Computed values

Calculations on amorphous Ge20Sb13Te67 with HSE06 (remark: a learned potential made the glass) yield a computed energy gap excluding band tails of 1.22 eV.